Within r²SCAN, grain-boundary diffusion of Cl in the Σ9 (114)[11̄0] symmetric tilt boundary of bcc Mo (remark: this method missed its lab check) is found to have a migration energy of the Cl–vacancy pair on Mo sites along [11̄0] of 1.47 eV, a migration energy of the Cl–vacancy pair on Mo sites along [221̄] of 1.67 eV, a diffusion barrier of the Cl interstitial or interstitialcy along [11̄0] of 1.31 eV and a diffusion barrier of the Cl interstitial or interstitialcy along [221̄] of 3.28 eV.